First-principles data

HSE06 run on Cr₂TiSe₄ in C2/m, No. 12 finished: net magnetization = 1.1 μ_B/atom